| Formula | Space group | Method | Result |
|---|---|---|---|
| Y2Se3 | R-3c | TASK | calculated energy difference ΔEg between the smallest direct and fundamental band gaps in TASK 0.25 eV |
| hexagonal Ga3Mg6Li | No. 186 | GGA-PBEsol | ΔHf -0.12 eV/atom |